DFT results

Task: estimate the r2SCAN+rVV10 result for H2 adsorbed on a full inhibitor layer of C6H6 (bound by C6H6 → C6H5* + ½ H2; 2.7 per nm²) on bare (110) face of tungsten (A = 1.48 nm² per cell) (remark: this method missed its lab check on layers' densities and losses).
Answer: ΔE_ads for the molecularly adsorbed state (negative = stable) -0.08 eV